Calculations on SnPbMg in Fmmm with LDA (VWN) yield a density of states N(E) averaged over approximately EF ± 0.2 eV of 0.478 states/eV per atom.

Calculations on ordered Ba0.5Sr0.5TiO3 in I4mm with mBJ (remark: doubtful) yield a harmonic mean of the directional hole effective masses of 1.468 m_e.